Simulation summary

We ran r2SCAN meta-GGA on GaMn$_{12}$La$_{2}$Ge$_{11}$ (Cm) and found that its number of 5d electrons per lanthanum atom in filled states is 2.6, its centroid of the occupied La 5d PDOS (E$_{F}$ = 0) is -3.11 eV, its number of 4f electrons per lanthanum atom in filled states is 0.2, its centroid of the occupied La 4f PDOS (E$_{F}$ = 0) is -2.03 eV, its number of 3d electrons per manganese atom in filled states is 5.7 and its centroid of the occupied Mn 3d PDOS (E$_{F}$ = 0) is -2.90 eV.

We ran r2SCAN+SOC on Ag$_{2}$Y$_{2}$SeS$_{3}$ (Cm) and found that its spin-orbit-induced spin splitting in the valence band is 0.00 meV, its α (VB spin splitting) is 0.07 eV Å, its spin splitting of the conduction band is 0.00 meV and its conduction-band spin-splitting coefficient α is 0.06 eV Å.

We ran r2SCAN meta-GGA on CuIr$_{4}$La$_{2}$P$_{3}$ (P$\bar{4}$m2) and found that its number of 3d electrons per copper atom in filled states is 9.7, its centroid of the occupied Cu 3d PDOS (E$_{F}$ = 0) is -3.32 eV, its number of 3p electrons per phosphorus atom in filled states is 3.5 and its centroid of the occupied P 3p PDOS (E$_{F}$ = 0) is -5.32 eV.

We ran r2SCAN meta-GGA on Sc2GaSi2 (P4/mbm) and found that its intensity reflection coefficient at 450 nm is 57 %, its intensity reflection coefficient at 550 nm is 53 %, its intensity reflection coefficient at 633 nm is 53 % and its intensity reflection coefficient at 650 nm is 52 %.